DFT results

FePd₄ [I4/m] by DFT-r2SCAN -> E_f -0.12 eV/atom
Co(VO)₂(PO₄)₂ [P2₁/c] by Boltzmann equation in r²SCAN+U -> relative contribution of phonon coherences to the lattice thermal conductivity at 300 K (BTE, r2SCAN+U) 8.71 %, average frequency-normalised phonon broadening at 300 K from r2SCAN+U Boltzmann transport calculations 1.65 %
Ag₂GaBO₄ [I4̄] by DFT-HSE06 -> theoretical minimum direct energy gap 2.47 eV
RbInW₂O₈ [P3̄m1] by DFT-r2SCAN -> E_f -2.25 eV/atom